formula  space group  case  method  result
HfOsGe  Pnma  element: Ge  a learned potential, harmonic, on a structure that the potential relaxed and DFT didn't  lowest Γ-point optical phonon frequency from a machine-learned potential (negative if imaginary) 63 cm^-1; highest Γ-point phonon frequency without LO-TO splitting (machine-learning potential) 284 cm^-1; minimum phonon frequency over cell-doubling q-points with a machine-learned interatomic potential (negative values denote imaginary frequencies) 49 cm^-1; imaginary soft-mode frequency from an ML potential (most negative value, 0 if none) 0 cm^-1; highest phonon frequency from a machine-learned interatomic potential 284 cm^-1; average phonon frequency from a machine-learning interatomic potential 161 cm^-1
monoclinic Se3Zr2  C2/m  -  DFT-r2SCAN  width of the hyperbolic energy window 0.00 eV; chroma in the L*a*b* color space 8; lightness in CIE L*a*b* colour space 55; CIE a* 8; CIE b* -3; minimum principal-axis plasma energy ħω_p,min 2.97 eV
cubic PtV7  Im-3m  -  DFT-r2SCAN  ħω_p (r²SCAN) 4.51 eV; r2SCAN resistivity of a square wire of width 8 nm at room temperature 40.7 uOhm cm; phonon-limited resistivity at 77 K from the Ziman formula (r2SCAN) 2.60 uOhm cm; temperature coefficient of resistivity (TCR) due to electron-phonon scattering at room temperature, calculated with r2SCAN 0.38 % per K; τ_Drude (300 K, r2SCAN) 10.4 fs; resistivity anisotropy ρ_max/ρ_min (r2SCAN) 1
tetragonal Ba2HfO4  I4/mmm  -  DFT-r2SCAN  E_form -3.42 eV per atom
cubic rubidium hexafluorosilicate  Fm-3m  -  G0W0 with spin-orbit coupling  calculated bandgap 12.66 eV
monoclinic CsH3Li2O3  P2_1/m  -  DFT-r2SCAN  E_form -1.58 eV per atom
hexagonal CaCdHg  P-6m2  -  DFT-r2SCAN  minimum principal-axis plasma energy ħω_p,min 4.79 eV; solar-weighted absorptance of a planar surface 31 %; negative of the ratio of the real to the imaginary part of the permittivity at 633 nm 1.42; optical reflectance for 633 nm light 63 %; T_vis (daylight, 10 nm thick film) 42 %; polarised reflectance contrast ΔR at 633 nm 53 points
tetragonal Bi3I3O2S  P4mm  -  r²SCAN+rVV10  E_form -0.83 eV per atom